amorphous Ga-Zn oxide (Ga:Zn = 5:1), Ga atom (bonded to 5 O; 3.27 Å from the defect) (the higher in coupling of 2 such) at an O vacancy (charge 0; the missing O was bonded to 3 Ga; nearest metals Ga at 1.5 Å, Ga at 1.5 Å, Ga at 2.4 Å, Ga at 2.9 Å and Ga at 3.3 Å) / r2SCAN meta-GGA (remark: such values missed their lab check; a learned potential made the glass) / quadrupole coupling C_Q of ⁷¹Ga 21.0 MHz / field-gradient asymmetry η 0.75
non-crystalline In–Ga–Zn oxide with [In]:[Ga]:[Zn] = 1:4:1, Ga atom (bonded to 4 O; 2.90 Å from the defect) at an O vacancy holding one H (charge -1; as H on metal; the missing O was bonded to 2 Ga and 1 Zn; nearest metals Zn at 1.6 Å, Ga at 1.7 Å, Ga at 1.9 Å, Ga at 3.2 Å and Ga at 3.2 Å) / r2SCAN meta-GGA (remark: such values missed their lab check; a learned potential made the glass; metals trap two of the electrons, and in HSE06 such forms are almost never as stable as charge +1) / quadrupole coupling C_Q of ⁷¹Ga -22.6 MHz / field-gradient asymmetry η 0.56
In-Ga-O in the amorphous phase (In:Ga at. ratio 1:5), Ga atom (bonded to 4 O at 1.83 to 1.85 Å), defect-free, quenched sample 6 / r2SCAN meta-GGA (remark: such values missed their lab check; a learned potential made the glass) / quadrupole coupling C_Q of ⁷¹Ga 5.3 MHz / field-gradient asymmetry η 0.76
non-crystalline Ga₂O₃, Ga atom (with a share of the trapped electrons; neighbours O at 1.89, 1.89 and 2.01 Å; nearest metal Ga at 2.53 Å; 1.37 Å from the defect) at an O vacancy (charge 0; the missing O was bonded to 3 Ga; nearest metals Ga at 1.4 Å, Ga at 1.5 Å, Ga at 2.3 Å, Ga at 3.3 Å and Ga at 3.3 Å) / HSE06 on r2SCAN geometries (remark: such values missed their lab check; a learned potential made the glass; the sign means little, as η is near 1) / quadrupole coupling C_Q of ⁷¹Ga -25.0 MHz / field-gradient asymmetry η 0.90
Ga-Zn-O in the amorphous phase (Ga:Zn at. ratio 2:1), Ga atom (bonded to 4 O; 3.51 Å from the defect) at an O vacancy with one H 2.8 Å away (charge -1; as H on metal; the missing O was bonded to 2 Ga and 1 Zn; the metals nearest to the vacant site are Ga at 1.5 Å, Ga at 1.5 Å, Zn at 2.6 Å, Ga at 3.5 Å and Zn at 3.5 Å) / r2SCAN meta-GGA (remark: such values missed their lab check; a learned potential made the glass; metals trap two of the electrons) / quadrupole coupling C_Q of ⁷¹Ga 9.1 MHz / field-gradient asymmetry η 0.19
In-Ga-O in the amorphous phase (In:Ga at. ratio 1:2), Ga atom (with a share of the trapped electrons; neighbours O at 1.84, 1.92 and 1.93 Å; nearest metal In at 2.60 Å; 3.58 Å from the defect) at interstitial H (charge -1; as a hydroxyl; nearest metals Ga at 2.4 Å, Ga at 2.5 Å, Ga at 2.6 Å, Ga at 2.6 Å and In at 2.8 Å) / HSE06 on r2SCAN geometries (remark: such values missed their lab check; a learned potential made the glass; metals trap two of the electrons, and in HSE06 such forms are almost never as stable as charge +1; includes a lasting rearrangement of the glass) / quadrupole coupling C_Q of ⁷¹Ga -21.7 MHz / field-gradient asymmetry η 0.32
Ga-Zn-O in the amorphous phase (Ga:Zn at. ratio 1:1), Ga atom (bonded to 4 O; 3.63 Å from the defect) at an O vacancy (charge +2; the missing O was bonded to 1 Ga and 2 Zn; nearest metals Ga at 2.3 Å, Zn at 2.4 Å, Zn at 2.9 Å, Ga at 2.9 Å and Ga at 3.1 Å) / HSE06 on r2SCAN geometries (remark: such values missed their lab check; a learned potential made the glass) / quadrupole coupling C_Q of ⁷¹Ga 14.6 MHz